We ran DFT-r2SCAN on the (112̄0) surface of ScBN₂ [No. 156] (4.6 Å thick layer) and found that its surface energy σ is -0.28 J m-2.